At the RPBE at r²SCAN's lattice level, a pair made of a S dopant on a C site and a vanadium dopant on a Si site in 4H-SiC (4H phase, defect charge 0, point group Cs but approximately C3v) shows an average distance between the defect S atom and 3 neighboring Si atoms of 2.178 angstrom.